crystal, system, method, remark, result
SiO2(101) surface (α-cristobalite) bearing 4.9 OH/nm² as single silanols, "reaction O-MoCl4* + BEt3 → O-MoEtCl3* + BEt2Cl (ligand swap with a co-reactant; following O-H* + MoCl5 → O-MoCl4* + HCl; the grafted Mo is bonded to one O of the surface), surface supercell of 1.63 nm²", transition-state theory on rev-vdW-DF2//r²SCAN+rVV10, not checked against measurements, common logarithm of the rate constant in s⁻¹ for the adsorbed reactant to cross the barrier at 100 °C 1.9; common logarithm of the rate constant in s⁻¹ for the adsorbed reactant to cross the barrier at 200 °C 3.8; common logarithm of the rate constant in s⁻¹ for the adsorbed reactant to cross the barrier at 300 °C 4.9; common logarithm of the rate constant in s⁻¹ for the adsorbed reactant to cross the barrier at 400 °C 5.8
clean Si(111)-2×2 with adatoms, "reaction SnH4(g) → SnH3* + H* (dissociative adsorption; SnH3 goes to the Si adatom and H to the Si rest atom) at an adatom and the nearest rest atom (bare Si and bare Si), 1.54 nm² cell", transition-state theory on HSE06-D3(BJ)//r²SCAN+rVV10, r2SCAN+rVV10 missed its lab check on barriers; a barrierless path may exist; a lower path may exist, common logarithm of the rate constant in s⁻¹ for the adsorbed reactant to cross the barrier at 800 °C 11.0; common logarithm of the rate constant in s⁻¹ for the adsorbed reactant to cross the barrier at 1000 °C 11.0
H-terminated Si(001)-(2×1) except at the reaction site, "reaction SiCl4(g) → SiCl3* + Cl* (dissociative adsorption) at neighbouring atoms of two dimers in one row (bare Ge and bare Ge), surface supercell of 2.36 nm²", transition-state theory on HSE06-D3(BJ)//r²SCAN+rVV10, r2SCAN+rVV10 missed its lab check on barriers; a barrierless path may exist, common logarithm of the rate constant in s⁻¹ for the adsorbed reactant to cross the barrier at 800 °C 10.5; common logarithm of the rate constant in s⁻¹ for the adsorbed reactant to cross the barrier at 1000 °C 10.7